DFT results

1. aqueous-phase Si–C bond cleavage by H2O in a SiF3-CH3 cluster model of low-k organosilicate glass, associative mechanism, in pure water, 2 extra water molecules treated explicitly: PBE0-D3(BJ)/SMD//B3LYP-D4 (remark: this method missed its lab check) Gibbs energy of the product complex relative to the separated reactants (25 °C) -58.9 kJ/mol
2. splitting of Si(OSiH3)2F-OSiH3 (model cluster for SiO2) at its Si–O bond by aqueous HF with two etchant molecules taking part, microsolvated by 3 additional H2O, c(preassociated etchant) = 1 mol/L, associative path: LC-ωPBE-D3(BJ)/SMD//B3LYP-D4 (remark: this method missed its lab check) Gibbs energy of the product complex relative to the separated reactants (25 °C) 30.7 kJ/mol
3. the aqueous cleavage of the Si-N bond of Si(NHSiH3)2(NH2)-NHSiH3 (a cluster model of silicon nitride) by HF, 3 further explicit waters, etchant at 1 mol/L, associative path: LC-ωPBE-D3(BJ)/SMD//B3LYP-D4 (remark: this method missed its lab check) Gibbs energy of the product complex relative to the separated reactants (25 °C) -66.6 kJ/mol
4. aqueous etching reaction in which HF acts with H3PO4 to split the Si–N bond of Si(NHSiH3)3-NH2 (a model cluster for Si3N4), microsolvated by 3 additional H2O, c(preassociated etchant) = 1 mol/L, associative path: PBE0-D3(BJ)/SMD//B3LYP-D4 (remark: this method missed its lab check) Gibbs energy of the product complex relative to the separated reactants (25 °C) -82.4 kJ/mol
5. aqueous cleavage of the Ge-Ge bond of GeH3-GeH3 (a cluster model of germanium) by HF, with 3 extra water molecules treated explicitly, 1 mol L⁻¹ etchant, direct pathway involving no adduct: ωB97M-V/SMD//B3LYP-D4 (remark: this method missed its lab check; a structure keeps a stray imaginary mode) Gibbs energy of the product complex relative to the separated reactants (25 °C) 24.6 kJ/mol
6. aqueous cleavage of the Si-Si bond of SiH3-SiH3 (a cluster model of silicon) by water (helped by NH3), 3 additional explicit H₂O, etchant at 1 mol L⁻¹, associative reaction path: ωB97M-V/SMD//B3LYP-D4 (remark: this method missed its lab check) Gibbs energy of the product complex relative to the separated reactants (25 °C) -51.2 kJ/mol
7. aqueous cleavage of the Si-N bond of SiCl(OH)2-NHSiH3 (a cluster model of nitride with leftover Cl) by water, associative mechanism, in pure water, 3 extra water molecules treated explicitly: r2SCAN-D4/SMD//B3LYP-D4 (remark: this method missed its lab check) Gibbs energy of the product complex relative to the separated reactants (25 °C) -28.1 kJ/mol
8. aqueous-phase hydrolysis of the Si-Ge linkage by water in the Si(GeH3)2F-GeH3 cluster representing SiGe, associative mechanism, in pure water, 3 extra water molecules treated explicitly: LC-ωPBE-D3(BJ)/SMD//B3LYP-D4 (remark: this method missed its lab check) Gibbs energy of the product complex relative to the separated reactants (25 °C) -56.9 kJ/mol
9. In–O scission reaction between HF and a water-solvated indium silicate cluster (In(OH)2(H2O)-OSi(OH)3), 3 additional explicit waters, etchant concentration 1 mol/L, via initial coordination of the entering group to the metal: ωB97M-V/C-PCM//B3LYP-D4 (remark: this method missed its lab check; includes the metal's uptake of water; the metal may hold too few waters; forms with a further bridge, which can be much lower, were left out) Gibbs energy of the product complex relative to the separated reactants (25 °C) -41.3 kJ/mol
10. cleavage of the Si–O bond by aqueous HF2⁻ in the Si(OSiH3)(OH)2-OH cluster model of SiO2, 3 additional explicit H₂O, etchant at 1 mol L⁻¹, associative reaction path: ωB97M-V/SMD//B3LYP-D4 (remark: this method missed its lab check) Gibbs energy of the product complex relative to the separated reactants (25 °C) 0.8 kJ/mol
11. nucleophilic cleavage of the Ge–H bond in Ge(GeH3)(OH)2–H (a cluster model for Ge) by the F⁻ anion in aqueous media, 3 additional explicit H₂O, etchant at 1 mol L⁻¹, associative reaction path: PBE0-D3(BJ)/SMD//B3LYP-D4 (remark: this method missed its lab check) Gibbs energy of the product complex relative to the separated reactants (25 °C) 21.9 kJ/mol
12. combined attack of HF and H3O⁺ on a SiF3-OSi(OH)F2 cluster representing SiO2 with Si–O bond rupture in aqueous medium, microsolvated by 3 additional H2O, c(preassociated etchant) = 1 mol/L, associative path: ωB97M-V/C-PCM//B3LYP-D4 (remark: this method missed its lab check) Gibbs energy of the product complex relative to the separated reactants (25 °C) 57.4 kJ/mol
13. the aqueous cleavage of the Si-Si bond of Si(OH)-Si across the dimer of a nine-atom cage cut from Si(100) and capped with H (a cluster model of silicon) by F⁻, 3 further explicit waters, etchant at 1 mol/L, associative path: ωB97M-V/SMD//B3LYP-D4 (remark: this method missed its lab check) Gibbs energy of the product complex relative to the separated reactants (25 °C) -56.9 kJ/mol
14. Si–N bond cleavage in the silicon nitride cluster model Si(NHSiH3)2F-NHSiH3 by HF with acetic acid in aqueous solution, microsolvated by 3 additional H2O, c(preassociated etchant) = 1 mol/L, associative path: r2SCAN-D4/SMD//B3LYP-D4 (remark: this method missed its lab check) Gibbs energy of the product complex relative to the separated reactants (25 °C) -40.5 kJ/mol
15. oxidation of the Ga–As bond in the GaAs cluster model GaCl2(H2O)-AsH2 by Br2 in aqueous solution, 3 additional explicit water molecules, 1 M etchant, stepwise oxidation: r2SCAN-D4/SMD//B3LYP-D4 (remark: this method missed its lab check; includes the metal's uptake of water; the metal may hold too few waters) Gibbs energy of the product complex relative to the separated reactants (25 °C) -196.9 kJ/mol
16. aqueous-phase acidic hydrolysis of the silicon–nitrogen bond by H3O⁺ in silicon nitride modeled as the Si(OH)2F-NHSiH3 cluster, 3 additional explicit H₂O, etchant at 1 mol L⁻¹, associative reaction path: LC-ωPBE-D3(BJ)/SMD//B3LYP-D4 (remark: this method missed its lab check) Gibbs energy of the product complex relative to the separated reactants (25 °C) -27.3 kJ/mol
17. aqueous H3PO4 etch reaction that breaks the Al-O bond of [Al(OH)3-OSi(OH)3]⁻ (Al-silicate model cluster), 3 additional explicit waters, etchant concentration 1 mol/L, via initial coordination of the entering group to the metal: ωB97M-V/C-PCM//B3LYP-D4 (remark: this method missed its lab check; includes the metal's uptake of water; the metal may hold too few waters; forms with a further bridge, which can be much lower, were left out) Gibbs energy of the product complex relative to the separated reactants (25 °C) -23.2 kJ/mol
18. aqueous cleavage of the Si-O bond of Si(OPO(OH)2)(OSiH3)2-OSiH3 (a cluster model of SiO2) by acid hydrolysis with H3O⁺, 3 additional explicit H₂O, etchant at 1 mol L⁻¹, associative reaction path: r2SCAN-D4/SMD//B3LYP-D4 (remark: this method missed its lab check; probably too high, as the hydronium must stay beside the bond) Gibbs energy of the product complex relative to the separated reactants (25 °C) 20.8 kJ/mol
19. cleavage of the Ge–Si bond by aqueous F⁻ in the Ge(OH)3-SiH3 cluster model of SiGe, 3 additional explicit H₂O, etchant at 1 mol L⁻¹, associative reaction path: LC-ωPBE-D3(BJ)/SMD//B3LYP-D4 (remark: this method missed its lab check) Gibbs energy of the product complex relative to the separated reactants (25 °C) 4.5 kJ/mol
20. F⁻-induced Si–N bond scission in SiF3-NHSiH3 (a cluster representing silicon nitride) in water, 1 further explicit water, etchant at 1 mol/L, associative path: DLPNO-CCSD(T)/CBS//B3LYP-D4 plus ωB97M-V/SMD solvation (remark: this method missed its lab check; with so few waters the separated reactants lie too high, so the etchant seems too reactive) Gibbs energy of the product complex relative to the separated reactants (25 °C) -91.2 kJ/mol
21. aqueous cleavage of the Si-O bond of Si(OH)3-OCH3 (a cluster model of deposited SiO2) by water, associative mechanism, in pure water, 3 extra water molecules treated explicitly: ωB97M-V/C-PCM//B3LYP-D4 (remark: this method missed its lab check) Gibbs energy of the product complex relative to the separated reactants (25 °C) 10.1 kJ/mol
22. the aqueous cleavage of the Hf-O bond of Hf(OH)3-OHf(OH)3 (a cluster model of HfO2) by F⁻, 1 further explicit water, etchant at 1 mol/L, a path on which the metal first binds the new group: r2SCAN-D4/SMD//B3LYP-D4 (remark: this method missed its lab check; includes the metal's uptake of water; the metal may hold too few waters; with so few waters the separated reactants lie too high, so the etchant seems too reactive; forms with a further bridge, which can be much lower, were left out) Gibbs energy of the product complex relative to the separated reactants (25 °C) -55.1 kJ/mol
23. cleavage of the Ge–Si bond by aqueous F⁻ in the Ge(SiH3)(OH)2-SiH3 cluster model of SiGe, 4 additional explicit H₂O, etchant at 1 mol L⁻¹, associative reaction path: PBE0-D3(BJ)/SMD//B3LYP-D4 (remark: this method missed its lab check) Gibbs energy of the product complex relative to the separated reactants (25 °C) 16.6 kJ/mol
24. Si–Si bond scission by OH⁻ in water for the silicon model cluster SiH2(OH)–SiH2F, 3 additional explicit H₂O, etchant at 1 mol L⁻¹, associative reaction path: PBE0-D3(BJ)/SMD//B3LYP-D4 (remark: this method missed its lab check) Gibbs energy of the product complex relative to the separated reactants (25 °C) -87.6 kJ/mol
25. the aqueous cleavage of the Si-O bond of Si(OSiH3)2(OH)-OSiH3 (a cluster model of SiO2) by H3PO4 with H3O⁺, 3 further explicit waters, etchant at 1 mol/L, its parts already together, associative path: r2SCAN-D4/SMD//B3LYP-D4 (remark: this method missed its lab check) Gibbs energy of the product complex relative to the separated reactants (25 °C) 29.8 kJ/mol
26. In–O bond cleavage in In(OH)2(H2O)-OIn(OH)2(H2O) (a cluster model of In2O3) by H2SO4 in aqueous solution, extra explicit H2O: 3, etchant: 1 mol/L, preassociated, pathway: metal binds incoming ligand first: r2SCAN-D4/SMD//B3LYP-D4 (remark: this method missed its lab check; includes the metal's uptake of water; the metal may hold too few waters; forms with a further bridge, which can be much lower, were left out) Gibbs energy of the product complex relative to the separated reactants (25 °C) -110.8 kJ/mol
27. the aqueous cleavage of the Si-N bond of Si(OSi(OH)3)(OH)2-NHSiH3 (a cluster model of nitride with silica on it) by HF2⁻, 3 further explicit waters, etchant at 1 mol/L, associative path: r2SCAN-D4/SMD//B3LYP-D4 (remark: this method missed its lab check) Gibbs energy of the product complex relative to the separated reactants (25 °C) -57.3 kJ/mol
28. aqueous-phase hydrolysis of the B-O linkage by water in the B(OH)2-OB(OH)2 cluster representing B2O3, associative mechanism, in pure water, 3 extra water molecules treated explicitly: ωB97M-V/SMD//B3LYP-D4 (remark: this method missed its lab check) Gibbs energy of the product complex relative to the separated reactants (25 °C) 2.5 kJ/mol
29. Ga–P bond cleavage in Ga(OH)2(H2O)-PH2 (a cluster model of GaP) by HF in aqueous solution, no further explicit waters, etchant at 1 mol/L, a path on which the metal first binds the new group: DLPNO-CCSD(T)/CBS//B3LYP-D4 plus ωB97M-V/SMD solvation (remark: this method missed its lab check; includes the metal's uptake of water; the metal may hold too few waters) Gibbs energy of the product complex relative to the separated reactants (25 °C) -33.7 kJ/mol
30. aqueous cleavage of the Ge-Ge bond of Ge(OGeH3)3-GeH3 (a cluster model of germanium under its native oxide) by OH⁻, 3 additional explicit H₂O, etchant at 1 mol L⁻¹, associative reaction path: LC-ωPBE-D3(BJ)/SMD//B3LYP-D4 (remark: this method missed its lab check) Gibbs energy of the product complex relative to the separated reactants (25 °C) 0.9 kJ/mol
31. cleavage of the Si–O bond by aqueous HF2⁻ in the Si(OSiH3)2F-OSiH3 cluster model of SiO2, 3 additional explicit H₂O, etchant at 1 mol L⁻¹, associative reaction path: ωB97M-V/C-PCM//B3LYP-D4 (remark: this method missed its lab check) Gibbs energy of the product complex relative to the separated reactants (25 °C) 10.7 kJ/mol
32. oxidative reaction of CH3C(O)OOH with the Ge–Ge linkage of GeF3–GeH3 (a molecular model of germanium) in aqueous medium, 3 additional explicit water molecules, 1 M etchant, stepwise oxidation: PBE0-D3(BJ)/SMD//B3LYP-D4 (remark: this method missed its lab check) Gibbs energy of the product complex relative to the separated reactants (25 °C) -355.2 kJ/mol